Simulation summary

r²SCAN gives the (201) facet of L10 iron platinum (No. 123) a surface energy γ of 2.2 J/m².